Calculated properties

| crystal | symmetry | theory | result |
|---|---|---|---|
| Ru2Pd2Ca2SiGe3 | C2, monoclinic | AM05 | near-Fermi-level density of states (DOS, window half-width ≈ 0.4 eV) 0.422 states/eV per atom |
| Sn2S3Te | C2/m, monoclinic | HSE06+D3(BJ) | V/N 24.0 Å^3/atom |